- Ge3Si11 (R3m), +1.6% uniaxial strain along [1-100]: PET-OMat-S (machine-learned potential) (remark: without LO-TO splitting) highest optical phonon frequency at Γ 488 1/cm
- CsRbSn2O3 (R-3m), -1.6% biaxial strain in the (10-10) plane: r2SCAN meta-GGA mean atomic volume 24.4 Å³ per atom
- Ca3Li2Al (P4/mmm): PET-MAD-S 1.6 (machine-learned potential) formation energy -0.08 eV per atom
- AlB3P2As2 (P3m1): HSEsol DOS within ~0.2 eV of EF 0.087 states/eV per atom, polycrystalline shear modulus in the Voigt-Reuss-Hill approximation 89.95 GPa, Young's modulus (Voigt–Reuss–Hill average) 218.6 GPa, single-crystal elastic constant C11 242.4 GPa, single-crystal elastic constant C12 65.12 GPa, single-crystal elastic constant C13 46.18 GPa
- LuGaAl2Se6 (R3m): GGA-PBEsol hole effective mass (harmonic mean over directions) 0.448 m0, polycrystalline shear modulus in the Voigt-Reuss-Hill approximation 17.28 GPa, Young's modulus (Voigt–Reuss–Hill average) 43.74 GPa, single-crystal elastic constant C11 94.32 GPa, single-crystal elastic constant C12 29.60 GPa
- Pt3Pd2 (P-3m1): SevenNet-l3i5 (machine-learned potential) mean atomic volume 15.6 Å³ per atom
- TlGaCl5F (P1): GGA-PBEsol polycrystalline shear modulus in the Voigt-Reuss-Hill approximation 15.46 GPa, Young's modulus (Voigt–Reuss–Hill average) 39.13 GPa, maximum zone-centre phonon frequency ω_max of the modelled cell 423.4 1/cm, mixing energy relative to TlGaF6 and TlGaCl6 in the R-3 structure 21.04 meV/atom, polycrystalline Poisson's ratio ν (Hill average) 0.266, longitudinal wave velocity of the polycrystalline aggregate 3.307 km/s
- YMn2SiP (I4mm): MACE-MPA-0 (machine-learned potential) formation energy -0.84 eV per atom
- Mo2Pd5Ir (Amm2): SevenNet-0 (machine-learned potential) (remark: without LO-TO splitting) highest optical phonon frequency at Γ 201 1/cm
- ordered ZnS0.625Te0.375 (P3m1): DFT-LDA (remark: doubtful: it includes the strain energy of another functional's geometry) formation energy -0.52 eV per atom
- normal spinel MgAl2O4, -1% [110] uniaxial strain: r2SCAN meta-GGA ρ 3.594 g/cc, average distance from each atom to its closest neighbor 1.915 angstrom, smallest first-neighbour distance of oxygen 1.910 angstrom, maximum distance from O to its first-shell neighbors 1.940 angstrom, average Poisson strain 0.262 % [expt.: unstrained MgAl2O4 (spinel, Fd-3m): density 3.6 g/cm³ (296 K)]
- ordered In0.25Al0.75As0.5P0.5 (P3m1): DFT-LDA mean atomic volume 22.3 Å³ per atom
- NaYAs2O7 (C2): GGA-PBEsol calculated bandgap energy 3.74 eV
- BaRuAs (P4/nmm), on the lattice of BaRuP: DFT-LDA calculated bandgap energy 0.00 eV
- ordered Ba0.5Sr0.5AlGaO4 (P-3): GGA-PBEsol (remark: doubtful) hole effective mass (harmonic mean over directions) 2.145 m0
- Na2MnSnCl6 (R3), using the Na2MnSnBr6 cell parameters: PET-OMat-S (machine-learned potential) (remark: without LO-TO splitting) highest optical phonon frequency at Γ 236 1/cm